First-principles data

Compound & Space group & Case & Theory & Remark & Result \\
\hline
gas-phase DEA reaction SiFBrI + e⁻ → SiFI + Br⁻ & - & - & PBE0-D3(BJ)//ωB97X-D3(BJ) & not checked against measurements & thermochemical threshold energy at 0 K -0.92 eV \\
H interstitial near SiO₂ on polar-face 4H-SiC & - & 4.1 Å into the amorphous SiO2 from interface 2, the C face, (000-1), of 4H-SiC against SiO2, bonded to 1 O at charge +1, bonded to 1 Si at charge -1 & HSE06 hybrid DFT & one site in one model; a metastable level; this method missed its lab check; includes rebonding & mass-weighted displacement ΔQ between the charge states (+1/0) 5.9 amu^½ Å \\
step in which adsorbed CH₃C(C)CHC(C)CH₃ and adsorbed O react to give adsorbed CH₃C(C)CHC(C)CH₂ and adsorbed OH on Ru(0001) & - & - & rev-vdW-DF2 & this method missed its lab check; the barrier may be too low, as DFT didn't follow the whole path & activation barrier from the separately adsorbed reactants 1.68 eV \\
isolated neutral C–Pb diatomic system & - & lowest electronic state found, spin-unrestricted & scalar-relativistic r2SCAN & - & expectation value of S² (0.2 Å apart) 0.00; expectation value of S² (0.25 Å apart) 0.00; expectation value of S² (0.3 Å apart) 0.00; expectation value of S² (0.35 Å apart) 0.00; expectation value of S² (0.4 Å apart) 0.00; expectation value of S² (0.45 Å apart) 0.00 \\
GaN & - & hydrogen-tin pair (Hᵢ–Sn(Ga)), charge 0, Cs symmetry, local vibrational mode: the 2nd highest of 3 & r2SCAN meta-GGA & - & harmonic wavenumber 1305 cm-1; harmonic wavenumber (72-site cell, one k-point) 1316 cm-1; harmonic wavenumber (D in place of the defect's H) 955 cm-1 \\
amorphous Si3N4 with 4.3 NH2 and 4.3 NH per nm² & - & reaction [C4H10O3Si]H* + MoO2Cl2 → [C4H10O3Si]MoO2Cl* + HCl at a full inhibitor layer of butyltrihydroxysilane (bound by Si(nBu)(OH)3 + NH2* → SiC4H11O3* + NH3; 3.4 per nm²), less one molecule per cell,, 1.16 nm² cell, gas at 10 Pa & transition-state theory on HSE06-D3(BJ)//r2SCAN+rVV10 & not checked against measurements; its edge-sharing tetrahedra may be unusually reactive; one patch of a glass that a learned potential made; the reference layer relaxed to a lower form; the slab has a lower form; with estimated vibrations & log10 of the net rate per site in s⁻¹, ignoring competing reactions (250 °C) 1.1; log10 of the net rate per site in s⁻¹, ignoring competing reactions (400 °C) 0.7; log10 of the net rate per site in s⁻¹, ignoring competing reactions (550 °C) 0.4 \\
the gas-phase dissociation Si(NMe2)2(NEtMe) → Si(NMe2)(NEtMe) + NMe2 & - & - & ωB97M-V//ωB97X-D3(BJ) & not checked against measurements & bond dissociation energy at 0 K 1.87 eV \\
RhAl & Pm-3m & free-standing 1.94 nm thick (100) film, 13 atomic layers, both faces Al-terminated, 300 K, current along [010] & r2SCAN meta-GGA & not checked against measurements; magnetic here, unlike the bulk, perhaps spuriously & ballistic conductance per width 14.2 G₀/nm; ballistic conductance per cross-sectional area 0.567 ×10¹⁵ S/m²; ratio to the bulk's ballistic conductance per area 1.21; ratio to the bulk's conductivity (at the same constant relaxation time) 1.02; share of the ballistic conductance in the majority spin channel 65 % \\
OsAl & Pm-3m & 0.2 at.% excess Os & PBEsol + dilute-defect thermodynamics & the same calculation in r2SCAN missed its lab check on diffusion in compounds & effective activation energy at 300 °C of diffusion by the Al vacancy, formation plus migration 4.73 eV; effective activation energy at 300 °C of diffusion by the Os vacancy, formation plus migration 5.05 eV; effective activation energy at 300 °C of diffusion by the Al antisite-vacancy pair, formation plus migration 6.97 eV; effective activation energy at 300 °C of diffusion by the Os interstitial, formation plus migration 5.96 eV \\
perovskite CaTiO3 with 1 Y for Ti and 1 interstitial H in 8 formula units & - & lowest arrangement found, stress-free, space group P1, pseudocubic axes a ≤ b ≤ c & DFT (PBEsol) & the same calculation in r2SCAN+rVV10 missed its lab check; the cell is polar, so this may be a frozen ferroelectric's response & soft-mode frequency along a 75 cm-1; soft-mode frequency along b 75 cm-1; soft-mode frequency along c 242 cm-1; soft-mode share of the ionic permittivity along a 0.15; soft-mode share of the ionic permittivity along b 0.21; soft-mode share of the ionic permittivity along c 0.07 \\
Cu(acac)2 adsorbed on Al-terminated θ-CuAl2(001) precovered with 10.9 O per nm² & - & 1.83 nm² cell, acac: acetylacetonate & r2SCAN+rVV10//rev-vdW-DF2 & the same calculation in rev-vdW-DF2 missed its lab check on clean surfaces; the surface itself rearranges; the layer rearranges into a lower form than its reference; an adsorbed state may be short-lived; it may split as it lands; a bond is so stretched that an adsorbate may be little more than its pieces; it binds differently on the clean surface & change in adsorption energy from the clean surface (positive if weaker) -0.10 eV \\
3C-SiC & F4̄3m & hafnium on the silicon site, neutral & r2SCAN + T-matrix & not checked against measurements & resonant phonon-scattering frequency 3.6 THz \\
H-covered diamond(111) & - & reaction CH3(g) + H* → CH4(g) (abstraction by a radical) at a surface C atom, 0.88 nm² cell & HSE06-D3(BJ)//r2SCAN+rVV10 & not checked against measurements & adsorption energy before reaction (negative if bound) -0.13 eV; reaction energy (from the separated reactants to the separated products) -0.29 eV; reaction energy (from the separated reactants to the adsorbed products, before desorption) -0.45 eV; desorption energy of the gaseous product 0.16 eV \\
Pca21-phase ZrO₂ doped with 3.12% La and 3.12% Y (cation-site basis) and containing 1.56% compensating O vacancies (O-site basis) & - & stress-free, one quasi-random Zr30LaYO63 cell, single domain, axis 1 the long one and 3 along the polarization as counted from fluorite & r2SCAN+rVV10 & not checked against measurements & elastic constant C11 357 GPa; elastic constant C22 356 GPa; elastic constant C33 354 GPa; elastic constant C23 116 GPa; elastic constant C13 108 GPa; elastic constant C12 139 GPa \\
Te_S in free-standing monolayer 2H-MoS₂ & - & - & HSE06 hybrid DFT & not checked against measurements & formation energy when neutral (from solid Te and α-S) 1.04 eV \\
a-Al₂O₃ slab with 7.2 surface OH per nm² & - & reaction O-H* + Ti(NMe2)4 → O-Ti(NMe2)3* + HNMe2 (Ti(NMe2)4 = tetrakis(dimethylamido)titanium), 1.11 nm² cell & r2SCAN+rVV10 & one patch of a glass that a learned potential made; other bonds change too; the slab has a lower form & length of the new Ti-O bond in the product 1.89 Å \\